Simulation summary

- periclase (MgO), B replacing Mg paired with a vacant Mg site, charge -1, atom: B with 3 O at 1.39 to 1.46 Å and 2 Mg at 2.39 Å, part of the defect: HSE06 ΔSCF on r2SCAN geometries (remark: such values missed their lab check, which had only other elements) B 1s core-level binding energy shift relative to substitutional B on the Mg site in charge state +1 -1.25 eV